LiSr₂MnH₆ (R3̄m)
functional: r2SCAN+rVV10
calculated band gap Eg: 1.7 eV

β′-MoO₃
functional: r2SCAN+rVV10
low-frequency dielectric constant: 19
experimental value: MoO3 (Pnma): static permittivity = 35 (298 K)